At the r²SCAN+rVV10 level, the reaction Hf-O + NH3 → Hf-NH2 + H-O of one molecule with one Hf-O bond in non-crystalline HfO2 (at one 2.2 Å bond picked as typical, with the attacked Hf bonded to 6 O, and the leaving O to 4 Hf at angles of 99°, 102° and 105° to the bond) (remark: barely checked against measurements; a learned potential made the glass; other bonds change too; probably about 0.2 eV too low, to judge by coupled cluster on molecules; the search is unsure in glasses with a metal; the attacked bond doesn't fully break) shows a transition-state energy (relative to the free gas and the empty glass) of 2.49 eV.

According to r2SCAN meta-GGA, an O atom (bonded to 1 In, 1 Ga and 2 Zn; 2.88 Å from the defect) at interstitial H (charge +1; as a hydroxyl; nearest metals Zn at 2.4 Å, Ga at 2.5 Å, In at 2.6 Å, In at 2.9 Å and Ga at 3.0 Å) in a-In–Ga–Zn–O with cation ratio In:Ga:Zn = 3:2:1 (remark: not checked against measurements; a learned potential made the glass; without the cell's charged background, about 0.2 eV higher per unit of positive charge; with the core hole its sign may differ) has an initial-state O 1s binding-energy shift (relative to its element's mean in the defect-free film) of 0.37 eV and an initial-state O 1s binding-energy shift (relative to the same atom without the defect) of 0.45 eV.

According to r²SCAN+rVV10, the band of the O-H stretch of hydrogen-bonded OH bonded to two Al (the lower in wavenumber of 2 such; one mode per cell) at the reacting site after the step O-H* + MoCl5 → O-MoCl4* + HCl on α-Al2O3(0001) (hydroxylated, bridging OH: 15.3 nm⁻²) (1.4 nm² cell) (remark: such values missed their lab check in r2SCAN+rVV10; the product may have lower forms; rough for a hydrogen-bonded group) has an anharmonic wavenumber (Morse estimate) of 3364 cm-1.

According to r²SCAN+rVV10//rev-vdW-DF2, O atom transfer from adsorbed CH3C(CH)O to the Si-terminated CoSi2(111) surface, leaving CH3CCH* (remark: not checked against measurements) has a reaction energy (each species adsorbed separately) of 0.08 eV.

At the PBEsol + non-self-consistent spin-orbit coupling on rescaled r²SCAN geometries level, a free-standing 1.11 nm thick (0001) film of MoP (P-6m2) (7 atomic layers, both faces Mo-terminated, 300 K, current along [11-20]) (remark: not checked against measurements) shows a ballistic conductance per width of 9.61 G₀/nm, a ballistic conductance per cross-sectional area of 0.674 ×10¹⁵ S/m², a ratio to the bulk's ballistic conductance per area of 1.07 and a ratio to the bulk's conductivity (at the same constant relaxation time) of 0.536.

At the DFT-LDA level, tetragonal (P42/nmc) Hf0.5Zr0.5O2 co-doped with La on 3.12% and Ga on 3.12% of the cation sites, with compensating vacancies on 1.56% of the O sites (stress-free, one quasi-random Hf15Zr15LaGaO63 cell) (remark: not checked against measurements; the cell is held, and may deform if free) shows a mean optical permittivity of 5.35.

According to harmonic transition-state theory on rev-vdW-DF2, the loss of one Cl atom from adsorbed IrCl2 to the Ir(111) surface, leaving IrCl* and Cl* (remark: this method missed its lab check on barriers) has a log10 of the backward rate constant in s⁻¹ (300 °C, per site at unit coverages) of 8.9.

According to r²SCAN+rVV10, HBr adsorbed on Si(100)-(2×1), with one NH2 and one H on each dimer, and every NH2 on the same side of the row (coverage 0.85 per nm², intact) (remark: not checked against measurements; at best metastable, as a reacted form is lower in r2SCAN+rVV10) has an adsorption energy (negative if bound) of -0.27 eV.

At the DFT (PBEsol) level, YNiC2 (Amm2) (r2SCAN structure, axes a < b < c) (remark: the lattice has imaginary phonons at 295 K in one or more functionals) shows a mean Fermi velocity of 4.05 ×10⁵ m/s.

According to r2SCAN meta-GGA, an O atom (bonded to 2 Ga and 1 Zn; 3.74 Å from the defect) at interstitial H (charge -1; as a hydroxyl; nearest metals Ga at 2.3 Å, Ga at 2.4 Å, Ga at 2.4 Å, Ga at 2.9 Å and Ga at 3.0 Å) in Ga-Zn-O in the amorphous phase (Ga:Zn at. ratio 5:1) (remark: such values missed their lab check; a learned potential made the glass; metals trap two of the electrons, and in HSE06 such forms are almost never as stable as charge +1) has a quadrupole coupling C_Q of ¹⁷O of 5.01 MHz and a field-gradient asymmetry η of 0.34.

At the r²SCAN on HSE06 geometries level, a Cu substitutional on In in bixbyite indium oxide (Ia-3) (charge -1, spin 1/2, on the In site with 6 O at a mean 2.19 Å, about C2 symmetry, nucleus: In with 6 O at 2.11 to 2.22 Å, 3.4 Å from the atom with the most spin, mean of 2 alike) (remark: the isotropic part lacks core polarization) shows an isotropic ¹¹⁵In hyperfine coupling a of -18.8 MHz and an axial ¹¹⁵In hyperfine coupling b (A∥ = a + 2b) of 0.30 MHz.

According to r²SCAN + T-matrix and Boltzmann transport, a Pt substitutional on Si in β-silicon carbide (charge +2, no free-carrier scattering, 1e20 defects/cm³) (remark: this method missed its lab check on dopants that give free carriers; the defect's scattering is probably a little low) has a lattice thermal conductivity at 300 K (free paths limited by boundaries to 20 nm) of 30.0 W/(m K), a lattice thermal conductivity at 300 K (free paths limited by boundaries to 100 nm) of 65.5 W/(m K) and a lattice thermal conductivity at 300 K (free paths limited by boundaries to 1000 nm) of 101 W/(m K).

According to rev-vdW-DF2, Al(hfac)(CH3)2 adsorbed on Ru(0001) (hfac: hexafluoroacetylacetonate) (remark: this method missed its lab check; some starts fell apart, so it may be short-lived) has an adsorption energy (negative if bound) of -2.75 eV and a formation energy (against Al(s), CH4(g), H2O(g), HF(g) and H2(g)) of 6.41 eV.

At the HSE06 hybrid DFT level, Ge on Hf's site in HfSiO4 (I41/amd) (charge -1, spin 1/2, about C2v symmetry, nucleus: O with 1 Si at 1.62 Å, 1 Ge at 2.10 Å and 1 Hf at 2.12 Å, 2.1 Å from the atom with the most spin, mean of 2 alike) (remark: this charge is never the stable one) shows an isotropic ¹⁷O hyperfine coupling a of -14.4 MHz, an axial ¹⁷O hyperfine coupling b (A∥ = a + 2b) of -6.62 MHz, a quadrupole coupling eQVzz/h of ¹⁷O of 3.46 MHz, a field-gradient asymmetry η of 0.48, a net spin on the atom (in its Voronoi cell) of 0.038 electrons and a net s spin on the atom (in its PAW sphere) of 0.002 electrons.

According to scalar-relativistic LDA, a pair of neutral F and Pt atoms in vacuum (lowest electronic state found, relative to the separate atoms) (remark: not checked against measurements) has an interaction energy (0.6 Å apart) of 561.7 eV and an interaction energy (0.7 Å apart) of 314.4 eV.

At the LAK on r²SCAN geometries level, a Zn atom (bonded to 5 O; to 4 O without the defect; 3.47 Å from the defect) at an O vacancy (charge 0; the missing O was bonded to 4 In; nearest metals In at 1.7 Å, In at 1.9 Å, In at 2.1 Å, In at 2.6 Å and Zn at 3.2 Å) in amorphous In-Ga-Zn oxide (In:Ga:Zn = 5:1:3) (remark: such values missed their lab check; a learned potential made the glass; it may ionize in a larger cell) shows a quadrupole coupling C_Q of ⁶⁷Zn of 35.7 MHz.

According to CCSD(T)//ωB97X-D3(BJ), the homogeneous gas reaction in which Al(CH3)2Cl and Zn(C2H5)2 swap ligands to yield Al(C2H5)(CH3)Cl and Zn(C2H5)(CH3) (remark: not checked against measurements) has a reaction enthalpy at 298 K of -1.5 kJ/mol.

At the r²SCAN ΔSCF level, an O atom (neighbours Ga at 1.79 Å (which has 3 O), In at 2.11 Å (5 O), In at 2.29 Å (5 O); 2.33 Å from the defect) at an O vacancy holding one H (charge +1; as H on metal; the missing O was bonded to 2 In, 1 Ga and 1 Zn; nearest metals Ga at 1.6 Å, Zn at 2.0 Å, In at 2.2 Å, In at 2.6 Å and Zn at 3.3 Å) in a-InGaZnO4 obtained at a quenching rate of 3 K ps⁻¹ (remark: not checked against measurements; a learned potential made the glass; without the cell's charged background, about 0.2 eV higher per unit of positive charge) shows a core-level O 1s binding-energy shift (relative to its element's mean in the defect-free film) of -0.05 eV.

According to transition-state theory on rev-vdW-DF2//r²SCAN+rVV10 (no better than guessing on published processes), the initial uptake of tris(tert-butoxy)(hydroxy)silane with no inhibitor on bare Mo(110) surface relative to amorphous SiO2 with 4.1 OH nm⁻² (precursor at 10 Pa) (remark: this method missed its lab check on sticking probabilities; first steps on ideal surfaces, not a film's selectivity; one patch of a glass that a learned potential made; the limits are for a further step that takes 1 s or no time; the slab has a lower form; this approach missed its lab check on selectivity) has a lower limit of log10 of the uptake rate on Mo(110) over that on SiO2 (150 °C) of 0.0, a lower limit of log10 of the uptake rate on Mo(110) over that on SiO2 (250 °C) of 5.5, a lower limit of log10 of the uptake rate on Mo(110) over that on SiO2 (350 °C) of 5.8, a upper limit of log10 of the uptake rate on Mo(110) over that on SiO2 (150 °C) of 5.4, a upper limit of log10 of the uptake rate on Mo(110) over that on SiO2 (250 °C) of 7.8 and a upper limit of log10 of the uptake rate on Mo(110) over that on SiO2 (350 °C) of 7.7.

At the scalar-relativistic PBE0 level, an isolated pair of neutral Y and Sn atoms (lowest electronic state found, relative to the separate atoms) (remark: not checked against measurements) shows an interaction energy (2.2 Å apart) of 0.437 eV, an interaction energy (2.4 Å apart) of -0.959 eV and an interaction energy (2.6 Å apart) of -1.707 eV.

At the optB86b-vdW on r²SCAN geometries level, a Ru substitutional on N in Nb4N3 (I4/mmm) (the lowest of the inequivalent sites) (remark: not checked against measurements) shows a solution energy (against bulk Ru and N2) of 7.34 eV.

According to PBEsol + Boltzmann transport with a constant relaxation time, Pd5InSe (P4/mmm) (r2SCAN structure) (remark: the same calculation in r2SCAN missed its lab check on Hall coefficients for a constant mean free path) has an ordinary weak-field Hall coefficient at 295 K (negative if electron-like) (field along a) of 0.807 ×10⁻¹⁰ m³/C, an ordinary weak-field Hall coefficient at 295 K (negative if electron-like) (field along c) of -3.12 ×10⁻¹⁰ m³/C and an ordinary weak-field Hall coefficient at 295 K (negative if electron-like) (averaged over directions) of -0.500 ×10⁻¹⁰ m³/C.

According to r²SCAN+rVV10, a shorted capacitor of tetragonal (P4mm) BaTiO3 (001) between SrO-ended SrRuO3(001) electrodes (13 cation planes thick, ending in TiO2, cubic perovskite SrRuO3 strained to fit the film, abrupt single-domain model, planes counted from the interface that the polarization points away from) (remark: not checked against measurements) has a mean cation Bader charge in cation plane 7 of 2.30 e, a mean cation Bader charge in cation plane 8 of 1.56 e, a mean cation Bader charge in cation plane 9 of 2.30 e, a mean cation Bader charge in cation plane 10 of 1.56 e, a mean cation Bader charge in cation plane 11 of 2.31 e and a mean cation Bader charge in cation plane 12 of 1.56 e.

At the r2SCAN meta-GGA level, calcium- and silicon-codoped wurtzite Al0.67Sc0.33N, with 4.17% and 4.17% of cation sites occupied, respectively (stress-free, one quasi-random Al28Sc16Si2Ca2N48 cell, uniform polarization reversal through the layered hexagonal structure) (remark: the same calculation in r2SCAN+rVV10 missed its lab check; real films switch at far lower fields) shows an intrinsic coercive field from the path's steepest slope (forward) of 14.7 MV/cm and an intrinsic coercive field from the path's steepest slope (backward) of 14.5 MV/cm.

According to ωB97X-D3(BJ), gaseous ZnMe(CH2tBu) (name: methyl(neopentyl)zinc) has a Hirshfeld charge on the Zn atom of 0.47 e, a Hirshfeld charge on the methyl ligand of -0.24 e and a Hirshfeld charge on the neopentyl ligand of -0.22 e.

At the HISS level, N on O's site in amorphous In-Zn oxide (In:Zn = 1:2) (at an O site originally bonded to In at 2.11 Å, In at 2.13 Å, In at 2.26 Å, In at 2.32 Å) (remark: a learned potential made the glass; not checked against measurements, and a related check on crystals missed; a single hole may be bound too weakly; one site in one model; includes a lasting rearrangement of the glass) shows an effective correlation energy U of -1.30 eV.

At the r²SCAN+rVV10 level, a surface Ti atom (bonded to 5 O, and to N of the adsorbate; 0.8 Å below the adsorbate-free surface's top heavy atom; one of 2 alike) beside the adsorbed product of the step Hf(NMe2)4 → Hf(NMe2)3* + NMe2* on clean anatase TiO2(101) surface (coverage 0.86 per nm²) (remark: the product may have lower forms) shows a shortest bond length Ti-O of 1.88 Å, a longest bond length Ti-O of 2.10 Å and a bond length Ti-N (to the adsorbate) of 2.13 Å.

At the detailed balance with unit sticking on RPBE//rev-vdW-DF2 level, adsorbed CH3 on the Si-terminated (011) surface of MnP-type RhSi (axis convention b < a < c) (remark: the same calculation in rev-vdW-DF2 missed its lab check on binding energies) shows a log10 of the desorption rate constant in s⁻¹ (200 °C) of -6.7, a log10 of the desorption rate constant in s⁻¹ (300 °C) of -2.8 and a log10 of the desorption rate constant in s⁻¹ (400 °C) of -0.1.

According to RPBE-D3//r²SCAN+rVV10, H2S on Ge(111) terminated by one H atom per surface Ge atom (coverage 0.80 per nm², intact) (remark: not checked against measurements) has an adsorption energy (negative if bound) of -0.15 eV.

According to RPBE ΔSCF on r²SCAN+rVV10 geometries, a B atom (bonded to 3 Cl) of intact adsorbed BCl3 on RuAl(110) (clean surface) (coverage 1.00 per nm²) (remark: not checked against measurements; at best metastable, as a reacted form is lower) has a core-level B 1s binding-energy shift (relative to B bonded to 3 Cl in gaseous BCl3, after adding the adsorbate-free surface's work function) of -3.66 eV.

According to transition-state theory on optB88-vdW//r²SCAN+rVV10, the reaction O-H* + TiBr4 → O-TiBr3* + HBr at a full inhibitor layer of (dimethylamino)trimethylsilane (bound by SiMe3(NMe2) + H* → SiC3H9* + C2H7N; 0.7 per nm²) on methylated amorphous SiO2 as a model for SiOCH, with 2.8 Si–CH3 nm⁻² and 1.4 OH nm⁻² (1.45 nm² cell, gas at 10 Pa) (remark: not checked against measurements; one patch of a glass that a learned potential made; the slab may have a lower form; with estimated vibrations) has a log10 of the net rate per site in s⁻¹, ignoring competing reactions (250 °C) of -2.9, a log10 of the net rate per site in s⁻¹, ignoring competing reactions (400 °C) of -2.3 and a log10 of the net rate per site in s⁻¹, ignoring competing reactions (550 °C) of -1.8.

At the CCSD(T)//ωB97X-D3(BJ) level, the gas-phase dissociative electron attachment e⁻ + RuBr2(CO) → RuBr2⁻ + CO (remark: not checked against measurements) shows a thermochemical threshold energy at 0 K of -1.49 eV.